First-principles data

Q: What does r²SCAN give for rhombohedral hafnium zirconium nitride (Hf3Zr5N8) [R-3m]?
A: The formation energy is -1.94 eV/atom.

Q: What does r²SCAN+rVV10 give for VW7Se16 [P-6m2]?
A: The formation energy is -0.63 eV/atom.

Task: estimate the r²SCAN+rVV10 result for RbInSb [P-3m1].
Answer: formation energy -0.32 eV/atom

Task: estimate the r²SCANh result for HgAl2Se4 [Fd-3m].
Answer: formation energy -0.81 eV/atom

Q: What does r²SCAN give for LaRh [Cmcm]?
A: The formation energy is -0.77 eV/atom.
In experiments on it, the formation enthalpy is -113 kJ/mol (298 K, high temperature calorimetry).

Task: estimate the r²SCAN result for monoclinic Bi2Si2O7 [C2/m].
Answer: formation energy -2.24 eV/atom

Task: estimate the r²SCAN result for monoclinic intermetallic MnCo2Ni8 [C2/m].
Answer: formation energy -0.06 eV/atom

Q: What does r²SCAN give for tetragonal calcium lanthanum rhodium germanide (CaLa2Rh4Ge3) [P-4m2]?
A: The formation energy is -0.87 eV/atom.

Q: What does r²SCAN give for monoclinic Nb18Si6C5P [C2/m] (spin-unpolarized)?
A: The formation energy is -0.68 eV/atom.

Q: What does r²SCAN give for orthorhombic hafnium chromium silicide (HfCrSi) [Pnma] (spin-unpolarized)?
A: The formation energy is -0.54 eV/atom.

Q: What does r²SCAN give for cubic hafnium tantalum nitride (HfTa63N64) [Fm-3m]?
A: The formation energy is -1.00 eV/atom.

Q: What does r²SCAN give for monoclinic thallium lead zirconium selenide (Tl2PbZrSe4) [C2/c]?
A: The formation energy is -0.98 eV/atom.

Task: estimate the r²SCAN+rVV10 result for Zn5TeSe4 [I-4m2].
Answer: formation energy -0.75 eV/atom

Task: estimate the r²SCAN result for orthorhombic AlSrSiN3 [Pmc2_1].
Answer: formation energy -1.45 eV/atom

Task: estimate the r²SCAN result for orthorhombic scandium gallium nitride (ScGaN2) [Pmc2_1].
Answer: formation energy -1.22 eV/atom

Q: What does r²SCAN+rVV10 give for tetragonal calcium samarium zinc antimonide (CaSm16Zn7Sb32) [I-42m] (spin-unpolarized)?
A: The formation energy is -0.85 eV/atom.